Simulation summary

formula & space group & case & functional & result \\
\hline
Pt2Ge & P31m & Ni substituting for Pt (11-fold site), 1 in 18 & HSE06 & density of states within about 0.4 eV of the Fermi level 0.160 states/eV per atom \\
orthorhombic NiTiSi & - & neutral Si_Ni, 24-atom cell & HSE06 & density of states within about 0.4 eV of the Fermi level 0.367 states/eV per atom \\
YCoIn5 & P4/mmm & neutral Co vacancy, 28-atom cell & PBEsol & density of states within about 0.4 eV of the Fermi level 0.444 states/eV per atom \\
LaZr15Si8 & Imm2 & - & r2SCAN & density of states within about 0.4 eV of the Fermi level 0.609 states/eV per atom \\
AlNiS2 & I-42d & - & optB86b-vdW & density of states within about 0.4 eV of the Fermi level 0.600 states/eV per atom; spin polarisation near the Fermi level -64.04 %; largest spin moment on one atom 0.801 μB \\
CuMgCa & P31m & neutral Ca_i, 27-atom cell & MS1 & density of states within about 0.4 eV of the Fermi level 0.563 states/eV per atom \\
WNbTa2C2 & P3m1 & neutral W_i, 24-atom cell & HSE06 & density of states within about 0.4 eV of the Fermi level 0.334 states/eV per atom \\
Pd12Ca & P6/mmm & - & WC & density of states within about 0.4 eV of the Fermi level 1.425 states/eV per atom \\
Pt3RuZr2Si4 & P-4m2 & Sc_Zr, 1 in 8 & HSE03 & density of states within about 0.4 eV of the Fermi level 0.303 states/eV per atom \\
AlCuPt2 & P4/mmm & neutral Pt_Al, 32-atom cell & PBEsol & density of states within about 0.4 eV of the Fermi level 0.334 states/eV per atom \\
Pd2Au3In3 & P31m & Ni substituting for Au, 1 in 9 & rev-vdW-DF2 & density of states within about 0.4 eV of the Fermi level 0.296 states/eV per atom \\
NiLaGe & P63/mmc & neutral Vac_La, 24-atom cell & SCAN & density of states within about 0.4 eV of the Fermi level 0.919 states/eV per atom \\
Ga3InAs3Sb & R3m & - & PBEsol & density of states within about 0.4 eV of the Fermi level 0.104 states/eV per atom \\
WC-type MoN & P-6m2 & - & MS-B86bl & density of states within about 0.4 eV of the Fermi level 0.555 states/eV per atom \\
Nb5Ir7 & Pmm2 & - & r2SCAN & density of states within about 0.4 eV of the Fermi level 0.773 states/eV per atom \\
ScRh2CoB & P4/mmm & Mn substituting for Rh, 1 in 12 & LDA & density of states within about 0.4 eV of the Fermi level 0.703 states/eV per atom; spin polarisation near the Fermi level -35.21 %; net spin moment of the cell 7.285 μB; largest spin moment on one atom 2.481 μB \\
AlMoTa2N2 & P4/nmm & - & MS-PBEl & density of states within about 0.4 eV of the Fermi level 0.301 states/eV per atom \\
Cu2MgO4 & Imma & N_O (next to 2 Cu and 2 Mg), 12.5% N & LDA & density of states within about 0.4 eV of the Fermi level 0.775 states/eV per atom; net spin moment of the cell 0.000 μB; largest spin moment on one atom 0.001 μB \\
Ga2Pt2Ba & I4/mmm & - & r2SCAN & density of states within about 0.4 eV of the Fermi level 0.515 states/eV per atom \\
PdScY & P31m & neutral Sc_Y, 27-atom cell & r2SCAN & density of states within about 0.4 eV of the Fermi level 1.005 states/eV per atom \\
Sr3Nb4O12 & Im-3 & W substituting for Nb, 1 in 8 & vdW-DF2 & density of states within about 0.4 eV of the Fermi level 0.234 states/eV per atom \\
GaIr2Ca2Si & P4mm & neutral Ir_Ca (8-fold site), 24-atom cell & r2SCAN & density of states within about 0.4 eV of the Fermi level 0.346 states/eV per atom \\
KLaTa2O6 & Fm-3m & - & PBEsol & density of states within about 0.4 eV of the Fermi level 0.258 states/eV per atom; shear modulus (Hill average) 82.98 GPa; Young's modulus (Hill average) 220.0 GPa; elastic constant C11 421.4 GPa; elastic constant C12 104.3 GPa; elastic constant C44 52.13 GPa \\
Sn3Zr5P & P63/mcm & Bi_P, 1 in 4 & PBEsol & density of states within about 0.4 eV of the Fermi level 0.507 states/eV per atom \\
Zn4ScLa3 & P4/mmm & Ti_Sc, 1 in 4 & LDA & density of states within about 0.4 eV of the Fermi level 0.975 states/eV per atom \\
In3Pt2RhLa3 & P31m & Al_In, 1 in 9 & r2SCAN & density of states within about 0.4 eV of the Fermi level 0.635 states/eV per atom \\
Hf2Zr2Ni3As8 & P-4m2 & - & r2SCAN & density of states within about 0.4 eV of the Fermi level 0.404 states/eV per atom \\
Sr2Pd4P3 & I-4m2 & Cl substituting for P (4-fold site), 1 in 15 & r2SCAN & density of states within about 0.4 eV of the Fermi level 0.361 states/eV per atom \\
Cu12Nb2Ti & I4/m & - & PBEsol & density of states within about 0.4 eV of the Fermi level 0.578 states/eV per atom; energy of mixing from NbCu4 and TiCu4 in the I4/m structure 3.796 meV/atom \\
TaNbMoS5Se & P1 & - & r2SCAN+D3(BJ)-ATM & density of states within about 0.4 eV of the Fermi level 0.580 states/eV per atom; energy of mixing from Ta2MoS5Se and Nb2MoS5Se in the Cm structure -0.332 meV/atom \\
Mg3Si2 & P4/mbm & As substituting for Si, 1 in 16 & HSE12s & density of states within about 0.4 eV of the Fermi level 0.271 states/eV per atom \\
CuPd3Se6 & R3 & - & TM & density of states within about 0.4 eV of the Fermi level 0.443 states/eV per atom \\